Calculated properties

Formula, Space group, System, Functional, Result, measured
MgHgZn2Se4, I-42m, -, DFT-r2SCAN, mass per unit volume 5.55 g/cc; energy above the convex hull of competing phases 20 meV atom⁻¹; atomisation energy per atom 2.74 eV/atom, -
CsTlO2, "P63/mmc, No. 194", -, DFT-r2SCAN, mass per unit volume 8.40 g/cc; energy above the convex hull of competing phases 21 meV atom⁻¹; atomisation energy per atom 3.17 eV/atom, -
InAl3Te4, "P63mc, No. 186", -, DFT-r2SCAN, mass per unit volume 4.34 g/cc; energy above the convex hull of competing phases 10 meV atom⁻¹; atomisation energy per atom 3.25 eV/atom, -
Pr2SeS2, Pnma, -, DFT-HSE06, mass per unit volume 5.61 g/cc; energy above the convex hull of competing phases -8 meV atom⁻¹, -
Li5CuAl2, "R3m, No. 160", -, DFT-r2SCAN, mass per unit volume 2.10 g/cc; energy above the convex hull of competing phases 45 meV atom⁻¹; atomisation energy per atom 2.48 eV/atom; Fermi-level density of states 0.36 per eV per atom, -
CaYO(BO3), Pnma, -, DFT-r2SCAN, mass per unit volume 3.77 g/cc; energy above the convex hull of competing phases -8 meV atom⁻¹; atomisation energy per atom 6.76 eV/atom, -
Li2CaBr4, Cmmm, -, DFT-r2SCAN, mass per unit volume 3.40 g/cc; energy above the convex hull of competing phases 30 meV atom⁻¹; atomisation energy per atom 3.47 eV/atom, -
TmMn2, "P63/mmc, No. 194", -, DFT-r2SCAN, mass per unit volume 8.03 g/cc; energy above the convex hull of competing phases 10 meV atom⁻¹; Fermi-level density of states 0.73 per eV per atom, -
CsAsOF4, P21/c, -, r2SCAN+rVV10, mass per unit volume 4.42 g/cc; energy above the convex hull of competing phases -19 meV atom⁻¹; atomisation energy per atom 3.96 eV/atom, -
CuFeCr4Se8, "F-43m, No. 216", -, DFT-r2SCAN, mass per unit volume 5.59 g/cc; energy above the convex hull of competing phases -13 meV atom⁻¹; atomisation energy per atom 3.78 eV/atom, -
BiP5, P21, -, DFT-r2SCAN, mass per unit volume 4.48 g/cc; atomisation energy per atom 3.17 eV/atom; Fermi-level density of states 0.01 per eV per atom, -
tetradymite-type Hf2PTe2, "R-3m, No. 166", -, r2SCAN+rVV10, mass per unit volume 8.64 g/cc; energy above the convex hull of competing phases -7 meV atom⁻¹; atomisation energy per atom 5.56 eV/atom; Fermi-level density of states 0.29 per eV per atom, -
Rh2Ge, Pnma, -, DFT-r2SCAN, mass per unit volume 11.08 g/cc; energy above the convex hull of competing phases -38 meV atom⁻¹; atomisation energy per atom 5.39 eV/atom; Fermi-level density of states 0.79 per eV per atom, "density 11.2 g/cm³ (PbCl2 type, X-ray)"
ErCoC, P42/mmc, -, DFT-r2SCAN, mass per unit volume 8.94 g/cc; energy above the convex hull of competing phases -46 meV atom⁻¹; Fermi-level density of states 0.27 per eV per atom, -
Ag2ZnSiTe4, "I-4, No. 82", -, DFT-r2SCAN, mass per unit volume 5.69 g/cc; energy above the convex hull of competing phases -7 meV atom⁻¹; atomisation energy per atom 2.85 eV/atom, -
HfTeSe, "P3m1, No. 156", -, optB86b-vdW, mass per unit volume 7.78 g/cc; energy above the convex hull of competing phases 6 meV atom⁻¹; Fermi-level density of states 0.20 per eV per atom, -
ZrTi2Ge, "Cmcm, No. 63", -, DFT-PBEsol, mass per unit volume 6.18 g/cc; energy above the convex hull of competing phases 7 meV atom⁻¹; Fermi-level density of states 0.65 per eV per atom, -
Y2Tc3Os, P63/mmc, -, DFT-r2SCAN, mass per unit volume 10.09 g/cc; energy above the convex hull of competing phases -22 meV atom⁻¹; atomisation energy per atom 6.09 eV/atom; Fermi-level density of states 1.04 per eV per atom, -
Er6C3Te2, "P-3m1, No. 164", -, DFT-r2SCAN, mass per unit volume 9.01 g/cc; energy above the convex hull of competing phases 38 meV atom⁻¹; Fermi-level density of states 0.35 per eV per atom, -
TaGaAl2, I4/mmm, -, DFT-r2SCAN, mass per unit volume 8.09 g/cc; energy above the convex hull of competing phases -18 meV atom⁻¹; atomisation energy per atom 4.84 eV/atom; Fermi-level density of states 0.13 per eV per atom, -
Pr3O4Br, "Cmcm, No. 63", -, r2SCAN+rVV10, mass per unit volume 5.84 g/cc; energy above the convex hull of competing phases 10 meV atom⁻¹, -
Hf2Cd, I4/mmm, -, DFT-r2SCAN, mass per unit volume 12.03 g/cc; energy above the convex hull of competing phases -21 meV atom⁻¹; atomisation energy per atom 4.69 eV/atom; Fermi-level density of states 0.54 per eV per atom, -
Ho3RuC4, "C2/m, No. 12", -, DFT-r2SCAN, mass per unit volume 9.85 g/cc; energy above the convex hull of competing phases 34 meV atom⁻¹; Fermi-level density of states 0.33 per eV per atom, -
BiScO4, "P2/c, No. 13", -, r2SCAN+rVV10, mass per unit volume 7.04 g/cc; energy above the convex hull of competing phases 18 meV atom⁻¹; atomisation energy per atom 5.23 eV/atom, -
CaAu2Si, "Cmcm, No. 63", -, DFT-r2SCAN, mass per unit volume 9.19 g/cc; energy above the convex hull of competing phases 39 meV atom⁻¹; Fermi-level density of states 0.41 per eV per atom, -
RuNbO4, "C2/m, No. 12", spin-restricted, DFT-r2SCAN, mass per unit volume 6.43 g/cc; atomisation energy per atom 6.04 eV/atom; Fermi-level density of states 0.514 per eV per atom, -
CdAlBiTe, R3m, -, DFT-r2SCAN, mass per unit volume 5.89 g/cc; energy above the convex hull of competing phases 2 meV atom⁻¹; atomisation energy per atom 2.59 eV/atom, -
Al2Si4O10(O2), "P-1, No. 2", -, r2SCAN+rVV10, mass per unit volume 2.77 g/cc; energy above the convex hull of competing phases 82 meV atom⁻¹; atomisation energy per atom 6.29 eV/atom, -
TaWMo, Fmm2, -, DFT-r2SCAN, mass per unit volume 15.57 g/cc; energy above the convex hull of competing phases 82 meV atom⁻¹; atomisation energy per atom 7.25 eV/atom; Fermi-level density of states 0.45 per eV per atom, -
Ta3W5, Im-3m, -, DFT-r2SCAN, mass per unit volume 18.36 g/cc; energy above the convex hull of competing phases 17 meV atom⁻¹; atomisation energy per atom 8.06 eV/atom; Fermi-level density of states 0.45 per eV per atom, -
La2ZnPtO6, P21/c, -, r2SCAN+rVV10, mass per unit volume 8.43 g/cc; energy above the convex hull of competing phases -52 meV atom⁻¹; atomisation energy per atom 5.86 eV/atom, -
TaRhSn, "F-43m, No. 216", -, DFT-r2SCAN, mass per unit volume 11.47 g/cc; energy above the convex hull of competing phases -111 meV atom⁻¹; atomisation energy per atom 6.08 eV/atom, -